Pt3Pd2Zn4 (P-3m1, trigonal), neutral Zn vacancy defect (next to 3 Pd, 4 Pt and 1 Zn), pure-element reservoirs, 36-atom supercell
functional: SevenNet-0 (machine-learned potential)
defect formation energy: 1.71 eV

RbTmO2 (R-3m, rhombohedral)
functional: hybrid DFT (HSE06)
net magnetic moment μ: 0.50 μB/atom

palladium silicide (P31m, trigonal), Co substitutional on Si (site 2 of 2), sublattice concentration 1/9
functional: DFT (r2SCAN)
electronic DOS in a window of about ±0.4 eV centered on the Fermi energy: 0.322 states/eV per atom
spin polarization near the Fermi level: -8.45 %
M_tot per cell: 2.661 μ_B
maximum site-projected spin moment: 2.200 μ_B

LaIrAl6 (P4/mmm, tetragonal), neutral Ir-on-La antisite, supercell of 32 atoms
functional: DFT (PBEsol)
electronic DOS in a window of about ±0.4 eV centered on the Fermi energy: 0.450 states/eV per atom

ordered CdSe0.25S0.25Te0.5 (Pm, monoclinic)
functional: MS1
direction-averaged hole mass mh (harmonic mean): 0.202 m₀

ordered LiAl0.75Ga0.25Se2 (I-4m2, tetragonal)
functional: hybrid DFT (HSE06)
alloy formation enthalpy from the P-4m2 parent compounds LiGaSe2 and LiAlSe2: 0.316 meV per atom

PdTe2 (P-3m1), W substituting for Pd, 1 in 9
functional: rev-vdW-DF2
remark: doubtful: a missing or small moment may come from starting with too little spin, or none
substitution energy E_sub: 2.23 eV

GeSeTe (C2, monoclinic), neutral Te-on-Se antisite, pure-element reservoirs, 36-atom supercell
functional: DFT (PBEsol)
defect formation energy: 0.43 eV

hexagonal GOS(11-20), t_film = 7.6 Å
functional: HSE03
net magnetic moment μ: 2.80 μB/atom

delafossite silver indium oxide, Tl substitutional on In, sublattice concentration 1/7
functional: MACE-MPA-0+D3(BJ) (machine-learned potential)
substitution energy E_sub: 2.36 eV

Sc4Bi4Te3Se (I4mm)
functional: PET-MAD-S 1.6 (machine-learned potential)
formation energy per atom: -0.90 eV per atom

MgCd6Se3Te4 (R3m, rhombohedral), neutral Te vacancy defect (site 1 of 4), pure-element reservoirs, 42-atom supercell
functional: DFT (LDA)
remark: doubtful: it includes the strain energy of another functional's geometry
defect formation energy: 3.10 eV

Ta3WMo(1 1 0) (C2/m, monoclinic), t_film = 8.6 Å
functional: BEEF-vdW
electronic DOS in a window of about ±0.2 eV centered on the Fermi energy: 0.866 states/eV per atom

Rh2NiZn3(10-10) (P-3m1, trigonal), t_film = 10.8 Å
functional: r2SCAN+rVV10
work function: 4.68 eV

NaBC(11-20) (P6_3/mmc, hexagonal), t_film = 4.2 Å
functional: HLE17
CBM depth below vacuum: 2.79 eV

B7P2As3Sb2 (R3m, rhombohedral), N substitutional on P (site 1 of 2), sublattice concentration 1/6
functional: GW (G₀W₀@r2SCAN)
computed width of the largest electronic gap close to EF: 0.897 eV
computed E_gap (HOMO-LUMO): 0.897 eV